## solid Re(Et)O3, molecular solid, space group: P21/c, formula units per primitive cell: 4
rev-vdW-DF2 results
remark: this method missed its lab check on differences between like compounds; probably too high, as the crystal has no thermal expansion or disorder
entropy change on sublimation at 298 K and 1 bar: 184 J/(mol K)

## amorphous In-Zn-O with In:Zn = 1:2, O atom (bonded to 2 In and 2 Zn; 2.71 Å from the defect) at an O vacancy holding one H (charge -1; as H on metal; the missing O was bonded to 5 Zn; nearest metals Zn at 1.8 Å, Zn at 1.9 Å, Zn at 2.1 Å, Zn at 2.2 Å and Zn at 2.3 Å)
HSE06 on r2SCAN geometries results
remark: such values missed their lab check; a learned potential made the glass; it may ionize in a larger cell; metals trap two of the electrons, and in HSE06 such forms are almost never as stable as charge +1
oxygen-17 quadrupolar coupling C_Q: 3.58 MHz

## C (Fd-3m), iron interstitial defect, charge state +2, free-carrier scattering neglected
r2SCAN + T-matrix and Boltzmann transport results
remark: this method missed its lab check on dopants that give free carriers; rough, as it's largely extrapolated to long waves
phononic thermal conductivity at room temperature with 1 × 10²¹ defects per cubic centimetre: 97.0 W m-1 K-1

## HfO2(001) (monoclinic, fluorinated, bridging F: 7.6 nm⁻²), C atom (in C4F5; bonded to 2 F and C; one of 2 alike) of reacted hexafluorobutadiene (split into C4F5 (on Hf and O) and F (on Hf)), θ = 0.95 nm⁻²
HSE06 ΔSCF on r2SCAN+rVV10 geometries results
remark: not checked against measurements; one of several forms of this termination; the surface is metastable, as it has a lower form; other products may be lower
C 1s binding energy shift relative to C bonded to 2 F and C in gas-phase C4F6: -0.92 eV